Simulation summary

## wurtzite ZnS (space group P63mc), +3% shear strain between [0001] and [11-20]
Stillinger-Weber (force field) results
E(ε) − E(0): 1.166 meV/atom
shear stress component: 0.638 GPa

## CaV2O6 (space group C2/m), +1% uniaxial strain along [001], other dimensions held
rev-vdW-DF2 results
E(ε) − E(0): 0.420 meV/atom
uniaxial stress (+ tensile, − compressive): 0.771 GPa

## zirconium germanate (space group I4<sub>1</sub>/a), +1.5% isotropic strain within the (001) plane
DFT-r2SCAN results
E(ε) − E(0): 6.826 meV/atom
mean in-plane stress σ<sub>∥</sub> (positive = tensile): 6.827 GPa

## rhombohedral Hg5SSeTe3 (space group R3m), +2% uniaxial deformation along [0001], cell otherwise fixed
DFT (LDA) results
E(ε) − E(0): 3.120 meV/atom
uniaxial stress (+ tensile, − compressive): 1.604 GPa

## CsKRb<sub>2</sub>S<sub>2</sub> (space group P-4m2), +2.4% [100] uniaxial strain
PBEsol+D3(BJ) results
E(ε) − E(0): 1.205 meV/atom
uniaxial stress (+ tensile, − compressive): 0.454 GPa

## Rh2O3(II)-type indium oxide, +0.75% [010] uniaxial strain
CHGNet 0.3.0 (machine-learned potential) results
E(ε) − E(0): 0.307 meV/atom
uniaxial stress (+ tensile, − compressive): 1.037 GPa

## rock-salt zinc oxide, ε = +1.5% along [001], all other strain components zero
PET-OMat-S+D3(BJ) (machine-learned potential) results
E(ε) − E(0): 1.514 meV/atom
uniaxial stress (+ tensile, − compressive): 3.158 GPa

## NbSe<sub>4</sub>Zr (space group I-4m2), -1.5% [001] uniaxial strain
DFT-r2SCAN results
E(ε) − E(0): 1.013 meV/atom
uniaxial stress (+ tensile, − compressive): -1.009 GPa

## zinc-blende HgSe (space group F-43m), -0.5% uniaxial strain along [111]
N12 results
E(ε) − E(0): 0.148 meV/atom
uniaxial stress (+ tensile, − compressive): -0.281 GPa

## NbAs (space group I41md), -1.2% biaxial strain in the (100) plane
DFT-HSE06 results
E(ε) − E(0): 4.867 meV/atom
mean in-plane stress σ<sub>∥</sub> (positive = tensile): -3.323 GPa

## C40 chromium disilicide, -1% isotropic strain within the (0001) plane
DFT-r2SCAN results
E(ε) − E(0): 3.500 meV/atom
mean in-plane stress σ<sub>∥</sub> (positive = tensile): -4.950 GPa

## C<sub>6</sub>Mo<sub>3</sub>Si<sub>2</sub>Ti (space group P3m1), -1.5% [0001] uniaxial strain
MACE-MPA-0 (machine-learned potential) results
E(ε) − E(0): 1.129 meV/atom
uniaxial stress (+ tensile, − compressive): -2.064 GPa

## Ca3PBr3 (space group Pm-3m), -0.5% uniaxial strain along [001]
DFT-PBEsol results
E(ε) − E(0): 0.240 meV/atom
uniaxial stress (+ tensile, − compressive): -0.476 GPa

## CdN<sub>2</sub>Si (space group I-42d), (001) plane strained biaxially by -2.25%, remaining dimensions unchanged
DFT-PBEsol results
E(ε) − E(0): 16.84 meV/atom
mean in-plane stress σ<sub>∥</sub> (positive = tensile): -10.62 GPa

## Mo<sub>5</sub>Ta (space group P2/m), +2% [100] uniaxial strain
CHGNet 0.3.0 (machine-learned potential) results
E(ε) − E(0): 1.816 meV/atom
uniaxial stress (+ tensile, − compressive): 1.791 GPa

## KLaO<sub>6</sub>Ti<sub>2</sub> (space group C2/m), -1% [010] uniaxial strain
MACE-MPA-0 (machine-learned potential) results
E(ε) − E(0): 0.730 meV/atom
uniaxial stress (+ tensile, − compressive): -1.358 GPa

## AlAs<sub>2</sub>In<sub>3</sub>Sb<sub>2</sub> (space group P3m1), +2% [0001] uniaxial strain
PET-OMAD-S (machine-learned potential) results
E(ε) − E(0): 2.887 meV/atom
uniaxial stress (+ tensile, − compressive): 1.567 GPa

## AlIn<sub>2</sub>N<sub>4</sub>Sc (space group Cmmm), -1% [001] uniaxial strain
DFT (LDA) results
E(ε) − E(0): 1.261 meV/atom
uniaxial stress (+ tensile, − compressive): -3.514 GPa

## As<sub>3</sub>GaIn<sub>4</sub>Sb<sub>2</sub> (space group R3m), +1.5% isotropic strain within the (11-20) plane
SOGGA results
E(ε) − E(0): 3.593 meV/atom
mean in-plane stress σ<sub>∥</sub> (positive = tensile): 1.326 GPa

## Si3GeTe4I4 (space group P1), -0.75% biaxial strain in the (010) plane
r²SCAN+D3(BJ) results
E(ε) − E(0): 0.358 meV/atom
mean in-plane stress σ<sub>∥</sub> (positive = tensile): -0.207 GPa

## Ga<sub>2</sub>Ru (space group Fddd), +0.75% isotropic strain within the (001) plane
DFT-PBEsol results
E(ε) − E(0): 1.163 meV/atom
mean in-plane stress σ<sub>∥</sub> (positive = tensile): 2.235 GPa

## Co<sub>4</sub>Ge<sub>4</sub>NbTa<sub>3</sub> (space group P-43m), +1% [110] uniaxial strain
DFT-PBEsol results
E(ε) − E(0): 1.302 meV/atom
uniaxial stress (+ tensile, − compressive): 2.788 GPa

## 2H-WS2 (space group P63/mmc), +1.12% shear strain between [11-20] and [0001]
rev-vdW-DF2 results
E(ε) − E(0): 0.116 meV/atom
shear stress component: 0.183 GPa

## CdIn<sub>4</sub>P<sub>4</sub>Se (space group R3m), sheared by +2.4% between the [1-100] and [11-20] axes
r²SCAN+D3(BJ)-ATM results
E(ε) − E(0): 1.582 meV/atom
shear stress component: 0.812 GPa